DFT results

Within DFT (LDA), monoclinic (P21/c) Hf0.5Zr0.5O2 with Ga on 3.12% of the cation sites and P on 3.12% of the cation sites (stress-free, one quasi-random Hf15Zr15GaPO64 cell) (remark: not checked against measurements) is found to have an average high-frequency dielectric constant ε∞ of 5.03.